Simulation summary

4H-silicon carbide, N-Al pair (NC–AlSi), in its lowest form at each charge by hybrid DFT (HSE06) (remark: not checked against measurements) => change in defect formation energy at -1.5% volumetric strain under hydrostatic deformation, charge state 0 10 meV, change in defect formation energy at +1.5% volumetric strain under hydrostatic deformation, charge state 0 -11 meV, change in defect formation energy at -2% biaxial strain in the (001) plane for charge state 0 39 meV, change in defect formation energy at +2% biaxial strain in the (001) plane for charge state 0 -54 meV, ΔE_form (-1% strain, uniaxial stress ∥ [100], q = 0, most stable orientation) 4 meV, ΔE_form (+1% strain, uniaxial stress ∥ [100], q = 0, most stable orientation) -13 meV